r2SCAN run on cubic Y2O3 [Ia-3], Ti on Y's site, on the Y site with 6 O neighbours at a mean 2.28 Å, net spin 0 μB at charge +1 and 1 μB at charge 0 (remark: from an extrapolated curve; such barriers missed their lab check, and real ones can be far lower) finished: classical barrier for electron capture at charge state +1 (configuration-coordinate diagram) = 0.03 eV
r2SCAN run on Si (silicon), complex of a substitutional gold impurity and the vanadium interstitial, spin magnetic moments of 2 and 3 μB in charge states 0 and -1, respectively (remark: such barriers missed their lab check, and real ones can be far lower) finished: classical barrier for electron capture at charge state 0 (configuration-coordinate diagram) = 0.06 eV, Marcus barrier for electron capture in charge state 0 = 0.06 eV, Marcus hole-capture barrier, q = -1 = 1.13 eV